- monoclinic ZrO₂(1̄11) hydroxylated to 4.5 bridged OH groups/nm², surface Zr atom (bonded to 7 O; 2.0 Å below the surface's top heavy atom; one of 6 alike): HSE06 ΔSCF on r2SCAN+rVV10 geometries (remark: its lab check passed, but had no case like this; less sure for a transition metal in a compound) ΔBE(Zr 3d5/2) vs. the substrate peak 0.14 eV